formula  symmetry  case  theory  remark  result
non-crystalline SiO<sub>2</sub> bearing 4.1 surface OH groups per nm²  -  reaction O-H* + O-Ti(C5Me5)(OMe)2* → (O)2Ti(C5Me5)(OMe)* + MeOH (later ligand exchange; following O-H* + Ti(C5Me5)(OMe)3 → O-Ti(C5Me5)(OMe)2* + MeOH; the grafted Ti is bonded to one O of the surface), lateral cell size 1.45 nm²  r2SCAN+rVV10  this method missed its lab check on barriers; may be largely strain; one patch of a glass that a learned potential made  E<sub>a</sub> 1.10 eV; ΔE‡_rev (adsorbed products → TS) 0.18 eV
monoclinic hafnium oxide  P2<sub>1</sub>/c  vacancy–hydrogen complex (Vac<sub>Hf</sub>–H<sub>i</sub>), net magnetization 1 μB (q = 0), 0 μB (q = -1)  DD-r2SCAN  the host also self-traps holes; such values missed their lab check  classical (Franck-Condon) emission energy for radiative hole capture at charge -1 0.66 eV; optical ionization energy (vertical) for hole detrapping from charge 0 3.81 eV
ScAl  Pm-3m  aluminum-site tungsten (WAl), element-rich limits at μ<sub>i</sub> = μ<sub>i</sub>(pure element) or where a vacancy formation energy reaches zero, other compounds neglected  RPBE on r2SCAN geometries  not checked against measurements  W impurity formation energy in the Sc-rich limit, referenced to bulk W -0.31 eV; W impurity formation energy in the Al-rich limit, referenced to bulk W 0.55 eV
S_Ta in ε-TaN(10-11) (N termination, site depth 0.6 Å)  -  S moves off-site on relaxation  rev-vdW-DF2  this method missed its lab check on pure metals; metastable, as the impurity lies over 1 eV lower away from the site  E<sub>sub</sub> (S from H<sub>2</sub>S(g) − H<sub>2</sub>(g), Ta to Ta(s)) 0.93 eV